Simulation summary

With CCSD(T)//ωB97X-D3(BJ), we obtain for the electron-impact fragmentation of InCl$_{2}$(NH$_{3}$) gas into the anion InCl$_{2}$⁻ and the cation NH$_{3}$⁺ (remark: not checked against measurements) a 0 K thermochemical threshold energy of 7.67 eV. With a collision-limit estimate on PBE0-D3(BJ), we obtain for the gas-phase reaction SnH2Cl2 → SnHCl2 + H (remark: not checked against measurements) a common logarithm of an upper bound on the high-pressure-limit rate constant in s⁻¹ at 200 °C of -14.6, a common logarithm of an upper bound on the high-pressure-limit rate constant in s⁻¹ at 300 °C of -9.1 and a common logarithm of an upper bound on the high-pressure-limit rate constant in s⁻¹ at 400 °C of -5.2. With rev-vdW-DF2, we obtain for Al(N(CH$_{3}$)$_{2}$)Cl(ads) on Al$_{3}$Ta(110) (Al-terminated) (remark: this method missed its lab check) an energy of formation from Al(s), CH$_{4}$(g), NH$_{3}$(g), HCl(g) and H$_{2}$(g) of -1.14 eV. Calculations on one Co atom on suspended single-layer 1H-WSe$_{2}$ with a vacancy cluster of one W plus three nearest-neighbour Se atoms, cut from the top face with r2SCAN+rVV10 (remark: not checked against measurements; assumes that the spin changes freely; leaving the opening costs more) yield an E$_{b}$(top→bottom) through the sheet, referenced to the landing site of 0.20 eV and a through-layer migration barrier for an atom landing on the lower face, relative to its landing site of 0.10 eV. With r2SCAN+rVV10//rev-vdW-DF2, we obtain for the reaction CH3OH* → CH3* + OH* on Rh(111) precovered with 1.9 acac per nm² (1.57 nm² cell, acac: acetylacetonate) (remark: the same calculation in rev-vdW-DF2 missed its lab check on clean surfaces' barriers; the slab's lower magnetic state isn't used; the clean surface's cell may differ in width) a TS energy shift, covered minus clean surface, gas-referenced of -0.31 eV. With DFT-r2SCAN, we obtain for a Ga atom (neighbours O at 1.83, 1.83, 1.89 and 1.92 Å; nearest metal Zn at 2.85 Å; 4.58 Å from the defect) at an O vacancy holding one H (charge 0; as H on metal; the missing O was bonded to 3 Ga; nearest metals Ga at 1.3 Å, Ga at 1.7 Å, Ga at 2.8 Å, Ga at 3.3 Å and Ga at 3.5 Å) in a-GaZnO (Ga:Zn = 5:1) (remark: a learned potential made the glass; this form is never the stable one in HSE06) a spin-up minus spin-down s-electron count in the atomic PAW sphere of 0.004 electrons, a p-projected spin density integrated over the atomic PAW sphere of 0.005 electrons and a net spin of d character in the atom's projector augmented-wave sphere of 0.001 electrons. Calculations on La$_{3}$Tl$_{5}$ (Cmcm) (r2SCAN structure, axes b < a < c) with DFT-HSE06 yield an average Fermi velocity of 4.12 ×10⁵ m/s. With optB88-vdW//rev-vdW-DF2, we obtain for cyclo[C(CC)CCHCCHCH] adsorbed on Ru(10-11) (remark: the same calculation in rev-vdW-DF2 missed its lab check) an energy of formation from CH$_{4}$(g) and H$_{2}$(g) of 8.33 eV. Calculations on the aluminum–vacancy complex (AlGa–VO) in InGaZnO$_{4}$ (P2/m) (Ga and Zn ordered in rows, charge +2, on the O site with 1 Ga at 1.94 Å and 3 In at 2.21 to 2.23 Å, atom: O with 1 Al at 1.73 Å and 2 Zn at 1.99 Å, 1.7 Å from the defect) with HSE06 ΔSCF on r2SCAN geometries (remark: such values missed their lab check) yield an O 1s core-level shift relative to the same site in the perfect crystal of 0.41 eV and an O 1s core-level binding energy shift relative to the average over O sites in the perfect crystal of 0.47 eV. Calculations on vanadium (V, which isn't a vacancy) on Mo's site in Mo (Im-3m) with DFT-PBEsol (remark: this method missed its lab check) yield a hydrostatic strain-induced shift in formation energy at ΔV/V = -1.5% of -65 meV, a hydrostatic strain-induced shift in formation energy at ΔV/V = +1.5% of 60 meV, a strain-induced change in formation energy, (110) biaxial strain of -2% of -107 meV, a strain-induced change in formation energy, (110) biaxial strain of +2% of 78 meV, a formation energy change ΔE$_{form}$ (uniaxial stress ∥ [100], -1% strain) of -21 meV and a formation energy change ΔE$_{form}$ (uniaxial stress ∥ [100], +1% strain) of 20 meV. Calculations on a surface O atom (bonded to 2 Zr; 0.2 Å below the surface's top heavy atom; one of 4 alike) of fluorinated monoclinic ZrO2(001), with 7.5 bridging F per nm² with r2SCAN+rVV10 yield a distance from O to its nearest bonded Zr neighbour of 1.93 Å and a longest O–Zr bond length of 1.97 Å. Calculations on the reaction O-H* + SiMe3(NMe2) → O-SiMe3* + HNMe2 (SiMe3(NMe2) = (dimethylamino)trimethylsilane) on silicon (100)-(2×1) surface in which every dimer carries one OH group and one hydrogen atom (OH always on the same side of the row) (1.18 nm² cell, gas at 10 Pa) with transition-state theory on r2SCAN+rVV10 (remark: this method missed its lab check on sticking probabilities) yield a log10(net TOF / s⁻¹) at 150 °C, without competing reactions of -0.8, a log10(net TOF / s⁻¹) at 250 °C, without competing reactions of -1.1, a log10(net TOF / s⁻¹) at 350 °C, without competing reactions of -1.3 and a log10(net TOF / s⁻¹) at 450 °C, without competing reactions of -1.5. Calculations on single Mg atom on free-standing ML h-BN with an N-rich 5-7 tilt grain boundary (N-N bonds, misorientation 21.8°) with RPBE on r2SCAN+rVV10 geometries (remark: not checked against measurements; the highest hop lies on one face, not in the crossing) yield an E$_{b}$(top→bottom) through the sheet, referenced to the landing site of 1.88 eV and a through-layer migration barrier for an atom landing on the lower face, relative to its landing site of 2.08 eV. With r2SCAN with HSE06 band edges, we obtain for a hydrogen atom occupying a nitrogen lattice site (HN) in Si$_{2}$CN$_{4}$ (Aea2) (on the 8b site with 1 C neighbours at a mean 1.21 Å) (remark: a further charge may be stable; the carriers may be the host's own; a charge may not be stable) a minimum stable charge state of -2 e. Calculations on loss of NCO⁺ from gaseous AlCl2(NCO)⁺ to leave neutral AlCl2 with ωB97M-V//ωB97X-D3(BJ) (remark: not checked against measurements) yield a ΔE$_{diss}$(0 K) of 5.89 eV. With BEEF-vdW on rev-vdW-DF2 geometries, we obtain for an ordered monolayer of the alkyne C12H5F17 (R-C≡CH → RCC* + ½ H2, R = 1H,1H,2H,2H-perfluorodecyl) on clean Cu(111) (remark: not checked against measurements; a small difference, which magnifies errors) a ΔE$_{rxn}$ per additional molecule for a coverage change from 2.60 to 3.04 nm⁻² (exothermic if negative) of -0.8 eV and a ΔE$_{rxn}$ per additional molecule for a coverage change from 3.04 to 3.64 nm⁻² (exothermic if negative) of -1.3 eV. Calculations on a C atom (in C2H5; bonded to 2 H and C, and to 3 Co of the surface) of reacted EtI (split into C2H5 (on Co) and I (on Co)) on clean Co(0001) (coverage 1.19 per nm²) with r2SCAN on r2SCAN+rVV10 geometries (remark: other products may be lower) yield a Bader atomic charge q(C) in the electronic ground state of -0.40 e, a Bader atomic charge q(C) in the core-hole final state, hole charge counted of -1.18 e and a Bader electron gain ΔN of the adsorbate in response to core ionization (overestimates the transferred charge) of 0.69. Calculations on the reaction Si-C + HF → Si-F + H-C of one molecule with one Si-C bond in Si$_{32}$C$_{16}$O$_{48}$H$_{32}$ model of organosilicate glass (SiCOH) in which one bridge in four is CH$_{2}$ (at one 1.86 Å bond picked as typical, with the attacked Si bonded to 2 O and 2 C, and the leaving C to 2 H and 2 Si at angles of 108°, 110° and 118° to the bond, in the product) with r2SCAN+rVV10 (remark: the glass is a bond-switching model) yield an interatomic distance from the attacked Si center to the leaving-group C of 3.67 Å, a Si···F separation of the attacked centre and the guest molecule's F of 1.60 Å, a distance between the F of the molecule and the transferred H of 2.26 Å and a C(leaving)–H(transferred) distance of 1.09 Å. With HSE06 on r2SCAN+rVV10 geometries, we obtain for GaN, layered hexagonal, buckling suppressed by constraint, In dopant on 50% of cation sites (stress-free, one quasi-random Ga24In24N48 cell) (remark: this method missed its lab check) a calculated electronic band gap (counting any defect levels) of 1.62 eV. Calculations on iron diffusion by exchange with a vacancy in Ir (Fm-3m) (on Ir's site, paired with a vacancy of Ir) with DFT-r2SCAN (remark: this method missed its lab check on differences between solutes) yield an intrinsic diffusion activation energy (equilibrium vacancies) of 4.12 eV and an extrinsic diffusion activation energy (fixed vacancy concentration) of 2.46 eV. Calculations on an ordered alloy with In on 1 of 2 Ga sites in GaN (P6$_{3}$mc) (wurtzite structure, neutral GaInN2 cell of symmetry P3m1, In fills whole (0001) planes, in tension along [0001], other stresses relaxed) with DFT-r2SCAN yield a deformation energy ΔE at 15% strain in tension of 221.9 meV atom⁻¹, a deformation energy ΔE at 16.2% strain in tension of 252.0 meV atom⁻¹ and a deformation energy ΔE at 17.5% strain in tension of 281.2 meV atom⁻¹. With r2SCAN+rVV10, we obtain for zinc-blende-type Al$_{0.83}$Sc$_{0.17}$N alloyed with Y at a cation fraction of 4.17% (stress-free, one quasi-random Al38Sc8Y2N48 cell) a Bader charge of Al (average) of 2.48 e, a Bader charge of Sc (average) of 1.86 e, a Bader charge of Y (average) of 1.95 e and a Bader charge of N (average) of -2.36 e. Calculations on an adlayer of acac on Si-terminated CoSi2(111) (1.12 nm² cell, acac: acetylacetonate) with RPBE//rev-vdW-DF2 (remark: not checked against measurements) yield an average formation energy per adsorbate at a coverage of 0.9 nm⁻², relative to gas-phase CH$_{4}$, H$_{2}$O and H$_{2}$ of 6.24 eV, an average formation energy per adsorbate at a coverage of 1.8 nm⁻², relative to gas-phase CH$_{4}$, H$_{2}$O and H$_{2}$ of 6.32 eV and an average formation energy per adsorbate at a coverage of 2.7 nm⁻², relative to gas-phase CH$_{4}$, H$_{2}$O and H$_{2}$ of 6.60 eV. With r2SCAN+rVV10, we obtain for a vacuum-separated HfO$_{2}$ (101) slab containing 5 cation planes and constructed from the tetragonal structure (space group P42/nmc) (indexed on a 3.6 × 3.6 × 5.2 Å cell, with 4 HF taken up on each face per 45 Å² cell) (remark: not checked against measurements; it may have no barrier to the lower form; sensitive to the arrangement of H; only metastable) a ⟨d$_{M}$–O⟩ for μ_3-O at the higher-E$_{vac}$ surface of 2.09 Å, a mean atoms-in-molecules (AIM) charge per O atom bonded to 3 cations at the face whose vacuum level lies higher of -1.30 e, a ⟨d$_{M}$–O⟩ for μ_4-O at the higher-E$_{vac}$ surface of 2.20 Å, a mean atoms-in-molecules (AIM) charge per O atom bonded to 4 cations at the face whose vacuum level lies higher of -1.34 e, an average cation–H$_{2}$O bond length for H$_{2}$O coordinated to 1 cation on the higher-vacuum-level face of 2.34 Å and an average net Bader charge of H$_{2}$O with 1 cation neighbor at the higher-vacuum-level surface of 0.04 e.